Crystal	Case	Functional	Remark	Ag_Cu–V_Cu pair migration barrier along [-101] [eV]	Ag_Cu–V_Cu pair migration barrier along [1-21] [eV]	Migration activation energy Em of interstitial(cy) Ag parallel to [-101] [eV]	Migration activation energy Em of interstitial(cy) Ag parallel to [1-21] [eV]
Ag diffusion along the coincidence interface of Cu(111) with N-terminated wurtzite AlN(000-1)	13:9 coincidence cell, rotation angle 13.9°, AlN strained by -2.2% and -2.2%	DFT-r2SCAN	this method missed its lab check; an idealized interface; the cell's two interfaces act on each other across the thin layer	1.34	1.34	0.86	0.86